Calculations on the (11-20) facet of Fe-Co-Pt-Ni compound Fe$_{3}$CoPtNi in #156 (film 6.0 angstroms in thickness) with PET-OMat-S (machine-learned potential) yield a surface energy of 2.02 J/m².

Calculations on a (11-20)-oriented Hf$_{2}$P$_{2}$S surface in #164 (film 3.8 angstroms in thickness) with revPBE (remark: doubtful: it includes the strain energy of another functional's geometry) yield a surface energy of 0.34 J/m².

Calculations on a (11-20)-oriented CuPt-ordered InAlP$_{2}$ surface in #160 (film 8.0 angstroms in thickness) with DFT-PBEsol yield a surface energy of 0.77 J/m².

Calculations on the (110) surface of Ba2ZnMoO6 in Fm-3m (8.7 Å film) with WC (remark: doubtful: it includes the strain energy of another functional's geometry) yield a surface energy of 0.98 J/m².

Calculations on the (010) facet of tungsten titanium vanadium oxide (W$_{2}$TiVO$_{8}$) in #65 (film 10.3 angstroms in thickness) with MACE-MPA-0 (machine-learned potential) yield a surface energy of 0.56 J/m².

Calculations on a (110)-oriented antifluorite Mg$_{2}$Si surface (film 6.7 angstroms in thickness) with DFT-PBE yield a surface energy of 0.87 J/m².

Calculations on the (10-10) surface of Ga3PAs2 in P63mc (10.2 Å film) with PBE+D3 (remark: doubtful: it includes the strain energy of another functional's geometry) yield a surface energy of 0.72 J/m².

Calculations on the (001) surface of Li2PtF6 in P42/mnm (9.2 Å film) with DFT (LDA) yield a surface energy of 0.59 J/m².